## pre-reaction complex of the gas-phase protolysis NiCl2 + CH3CH2OH → Ni(CH3CH2O)Cl + HCl, spin triplet
ωB97X-D3(BJ) results
scissile Ni–Cl bond distance: 2.14 Å
Ni–Cl Mayer BO (bond cleaved in the reaction): 0.96
scissile H–O bond distance: 0.97 Å
H–O Mayer BO (bond cleaved in the reaction): 0.94
distance between the Ni and O atoms that become bonded in the reaction: 2.02 Å
Ni-O MBO (bond formed on reaction): 0.37